Simulation summary

Task: estimate the PBEsol result for the (110) surface of NaAgCl2 [P4/mmm] (11.0 Å film).
Answer: average nearest-neighbor distance ⟨d_NN⟩ 2.710 Å, vertical distance between the film's topmost and bottommost nuclei 8.456 Å and min. internuclear distance 2.644 Å

Q: What does PBE give for a (11-20)-oriented surface of HfZr2S6 [P-3m1] (7.0 Å thick)?
A: The ionization energy is 5.8 eV.